crystal; case; theory; bond length r(H–N) in the defect centre [angstrom]; H···N distance from the defect H atom to the nearest acceptor it points toward [angstrom]
hexagonal boron nitride; Be-for-B substitution next to H in an interstitial position (Be_B–H_i), defect charge 0, Cs point symmetry, lattice constants taken from experiment; GGA-PBEsol; 1.044; 2.331